Calculated properties

AgInBi (F$\bar{4}$3m), (110)-oriented surface, 4.8 Å film / DFT-PBEsol (remark: doubtful) / N(E) within ~0.2 eV of E$_{F}$ 0.553 states/eV per atom
Mg3PdZn (C2/m), (001) surface, 11.3 Å film / DFT-r2SCAN / N(E) within ~0.2 eV of E$_{F}$ 0.417 states/eV per atom
Au2AgZn (P4/mmm), (110) surface, 4.2 Å film / DFT-HSE06 (remark: doubtful) / N(E) within ~0.2 eV of E$_{F}$ 0.196 states/eV per atom
UMoC$_{2}$ (Pnma), (010)-oriented surface, 7.9 Å film / DFT-HSE06 / N(E) within ~0.2 eV of E$_{F}$ 0.560 states/eV per atom
Ta$_{8}$Sn (I4/mmm), (110)-oriented surface, 6.9 Å film / DFT-r2SCAN / N(E) within ~0.2 eV of E$_{F}$ 1.323 states/eV per atom
SrNiGeN (P4/nmm) / MGGAC (remark: doubtful) / N(E) within ~0.2 eV of E$_{F}$ 0.256 states/eV per atom
Hf$_{2}$TaMoSi$_{2}$ (Pmc2$_{1}$), (110)-oriented surface, 9.7 Å film / HISS / N(E) within ~0.2 eV of E$_{F}$ 0.389 states/eV per atom
Ti$_{2}$RuNiGe$_{2}$ (Pmn2$_{1}$), (100)-oriented surface, 3.8 Å film / HSE03 / N(E) within ~0.2 eV of E$_{F}$ 0.499 states/eV per atom